Calculated properties

According to r2SCAN+D3(BJ), GeH<sub>3</sub>BCl<sub>5</sub>NSi (space group P2<sub>1</sub>/m, No. 11) has a density of 2.136 g/cm³, a mean distance to the nearest neighbour of 1.685 Å, a lattice constant a of 7.511 Å, a lattice constant b of 6.884 Å, a lattice constant c of 9.208 Å and a β of the conventional cell of 92.58 °.

According to r2SCAN meta-GGA, the zirconium indium nitride Zr<sub>3</sub>InN (space group Pm-3m, No. 221) (uniaxial strain ε = -2% along [001]) (remark: doubtful) has an energy relative to the unstrained cell of -2.563 meV/atom.